Calculated properties

According to Meep, on r2SCAN with the gap of HSE06, CaSe2 [Pa-3] has a wire-grid polarizer extinction ratio at 193 nm of 34.4 dB and a wire-grid polarizer transmittance at 193 nm of 29 %.